CsLiHg2S3 (Pmm2, no. 25) was studied in r²SCAN+rVV10, where its formation enthalpy equals -0.76 eV atom⁻¹.